DFT results

DFT-r2SCAN predicts that ZrTi2AgIn2 (I4/mmm) has a mass density of 7.544 g cm⁻³, an average nearest-neighbor distance ⟨d_NN⟩ of 2.976 Å, a length of lattice vector a of 4.247 Å, a c of 25.60 Å and a ⟨d_NN⟩ (Ag site, 12-fold coordination) of 2.976 Å.
LDA+U gives MnPd2PtO6 (Cmmm) ((001)-plane biaxial strain: +0.75%) a net spin moment of 0.46 Bohr magnetons per atom.
DFT-HSE06 gives Sc3WO (Pm-3m) a calculated energy gap of 0.00 eV.
TM predicts that KInO2 (Pna2_1) has a calculated energy gap of 1.84 eV.
DFT (LDA) predicts that Cs2Sn2Br2Cl3I (Amm2) has a calculated energy gap of 0.64 eV.
DFT-PBEsol gives chalcopyrite AgGaS2 (I-42d) (under uniaxial strain of -0.75% in the [001] direction) (remark: doubtful) a static dielectric constant ε_0 of 10.2. As measured, unstrained AgGaS2 (chalcopyrite, I-42d) has a static permittivity of 8.37.
DFT-PBEsol gives LaAuGa6 (P4/mmm) an E_f of -0.46 eV/atom.
DFT-PBEsol gives NbMo2C2 (R-3m) (remark: without LO-TO splitting) a top zone-centre optical mode of 660 1/cm.